DFT results

Q: What does GGA-PBEsol give for diiron silicide (space group P4/mmm)?
A: The magnetic moment per atom is 0.7 Bohr magnetons per atom.

Q: What does GGA-PBEsol give for the (100) surface of Au$_{2}$PrSi$_{2}$ (space group I4/mmm) (4.2 Å film)?
A: The average nearest-neighbor distance is 2.598 Å, the slab thickness between the outermost nuclei is 2.228 Å and the shortest interatomic distance is 2.486 Å.